First-principles data

| compound | symmetry | system | functional | remark | result |
|---|---|---|---|---|---|
| gallium aluminum oxide (GaAlO3) | R3c, No. 161 | (0001) in-plane biaxial strain of -3% | PBE+D3(BJ) | - | hole conductivity effective mass (directional harmonic mean) 1.391 m₀; total energy per atom referenced to zero strain 29.10 meV per atom; ⟨σ∥⟩ (tension positive) -16.81 GPa |
| TiSi2C3 | P3m1 | -4.5% biaxial strain in the (0001) plane, other dimensions held | DFT (PBEsol) | doubtful | hole conductivity effective mass (directional harmonic mean) 0.868 m₀ |
| hafnium titanium oxide (Hf2TiO6) | P-3m1, No. 164 | cell parameters taken from Hf2ZrO6 | DFT (r2SCAN) | - | hole conductivity effective mass (directional harmonic mean) 0.703 m₀ |
| potassium magnesium antimonide (KMgSb) | P4/nmm, No. 129 | (110) in-plane biaxial strain of -1.5% | DFT (PBE) | doubtful | hole conductivity effective mass (directional harmonic mean) 0.524 m₀ |
| lithium lanthanum gold oxide (LiLa4AuO8) | Cmmm, No. 65 | +4.5% [001] uniaxial strain, lateral dimensions fixed | DFT (PBE) | - | hole conductivity effective mass (directional harmonic mean) 3.638 m₀ |
| ScGa2Al2N5 | P1 | - | DFT (PBEsol) | - | hole conductivity effective mass (directional harmonic mean) 0.554 m₀ |
| lithium sulfide (Li2S3) | Cmc21, No. 36 | - | r2SCAN+D3(BJ) | - | hole conductivity effective mass (directional harmonic mean) 1.334 m₀ |
| W3MoS2Se6 | Pm, No. 6 | +3% strain applied along the [010] axis | GFN1-xTB (tight binding) | - | hole conductivity effective mass (directional harmonic mean) 0.699 m₀; total energy per atom referenced to zero strain 8.001 meV per atom; uniaxial stress (tension positive) 4.469 GPa |
| Ba2ScTaO6 | Pmm2 | - | LAK | doubtful | hole conductivity effective mass (directional harmonic mean) 1.698 m₀ |
| K3Br2I | I4/mmm | - | DFT (PBEsol) | - | hole conductivity effective mass (directional harmonic mean) 1.148 m₀ |
| potassium gold sulfide (KAuS) | Cmcm, No. 63 | - | AM05 | - | hole conductivity effective mass (directional harmonic mean) 0.867 m₀ |
| scandium niobium oxide (ScNbO4) | I-4m2, No. 119 | - | r2SCAN+rVV10 | - | hole conductivity effective mass (directional harmonic mean) 1.764 m₀ |
| scandium indium nitride (ScInN2) | R-3m, No. 166 | - | rev-vdW-DF2 | - | hole conductivity effective mass (directional harmonic mean) 0.419 m₀ |
| Si6GeC5 | P31m, No. 157 | -1.5% strain applied along the [11-20] axis | DFT (PBE) | - | hole conductivity effective mass (directional harmonic mean) 0.541 m₀; total energy per atom referenced to zero strain 3.367 meV per atom; uniaxial stress (tension positive) -5.784 GPa |
| SnGeSeTe | Pmc21 | +2% biaxial strain in the (100) plane, other dimensions held | r2SCAN+rVV10 | - | hole conductivity effective mass (directional harmonic mean) 0.350 m₀; total energy per atom referenced to zero strain 3.063 meV per atom; ⟨σ∥⟩ (tension positive) 0.932 GPa |
| magnesium cadmium sulfide (MgCdS2) | R-3m, No. 166 | (0001) in-plane biaxial strain of -1.5% | DFT (LDA) | - | hole conductivity effective mass (directional harmonic mean) 0.674 m₀; total energy per atom referenced to zero strain 4.124 meV per atom; ⟨σ∥⟩ (tension positive) -2.451 GPa |
| gallium aluminum phosphide (GaAlP2) | P-4m2, No. 115 | - | PBE+D3 | - | hole conductivity effective mass (directional harmonic mean) 0.271 m₀ |
| Zn4Te3S | P-43m, No. 215 | (001) in-plane biaxial strain of -2.4% | DFT (PBEsol) | - | hole conductivity effective mass (directional harmonic mean) 0.201 m₀; total energy per atom referenced to zero strain 7.393 meV per atom; ⟨σ∥⟩ (tension positive) -1.859 GPa |
| CdZn2S2Se | P3m1, No. 156 | (0001) in-plane biaxial strain of +2.4%, no out-of-plane cell relaxation | mBJ | - | hole conductivity effective mass (directional harmonic mean) 0.568 m₀ |
| Y3BiO4Se2 | Amm2 | -0.5% biaxial strain in the (010) plane | DFT (LDA) | - | hole conductivity effective mass (directional harmonic mean) 0.556 m₀; total energy per atom referenced to zero strain 0.504 meV per atom; ⟨σ∥⟩ (tension positive) -0.963 GPa |
| Cd3Mg2S4Se | R3m | - | DFT (r2SCAN) | - | hole conductivity effective mass (directional harmonic mean) 0.485 m₀ |
| magnesium cadmium zinc sulfide (MgCdZnS3) | P3m1, No. 156 | (0001) in-plane biaxial strain of +1.2% | r2SCAN+D3(BJ) | - | hole conductivity effective mass (directional harmonic mean) 0.566 m₀ |
| rubidium silver oxide (RbAgO) | I4/mmm, No. 139 | (001) in-plane biaxial strain of -1.5%, no out-of-plane cell relaxation | DFT (PBE) | doubtful | hole conductivity effective mass (directional harmonic mean) 3.479 m₀ |
| zinc magnesium nitride (Zn3Mg3N4) | P2/m, No. 10 | - | DFT (PBEsol) | - | hole conductivity effective mass (directional harmonic mean) 0.368 m₀ |
| lutetium scandium oxide (LuScO3) | R3m, No. 160 | cell parameters taken from InScO3 | mBJ | - | hole conductivity effective mass (directional harmonic mean) 1.103 m₀ |
| LiAsCr4O8 | Imm2 | - | DFT (r2SCAN) | doubtful | hole conductivity effective mass (directional harmonic mean) 1.777 m₀ |
| cesium cadmium bromide (Cs3CdBr5) | I4/mcm, No. 140 | - | DFT (PBEsol) | doubtful | hole conductivity effective mass (directional harmonic mean) 2.513 m₀ |
| cadmium zinc sulfide (CdZnS2) | P3m1, No. 156 | (10-10) in-plane biaxial strain of +1.2% | mBJ | - | hole conductivity effective mass (directional harmonic mean) 0.849 m₀ |
| W2Mo2S7Se | Pm, No. 6 | - | PBE+D3(BJ) | - | hole conductivity effective mass (directional harmonic mean) 0.716 m₀ |
| lead aluminum hafnium oxide (PbAl2HfO6) | P4/mmm, No. 123 | - | DFT (LDA) | doubtful | hole conductivity effective mass (directional harmonic mean) 0.461 m₀ |
| BaSrF2Br2 | R-3m, No. 166 | cell parameters taken from BaSrF2Cl2 | vdW-DF-C09 | doubtful | hole conductivity effective mass (directional harmonic mean) 2.721 m₀ |
| strontium hafnium titanium oxide (Sr2HfTiO6) | Amm2, No. 38 | (001) in-plane biaxial strain of -0.75% | vdW-DF-cx | doubtful | hole conductivity effective mass (directional harmonic mean) 1.285 m₀ |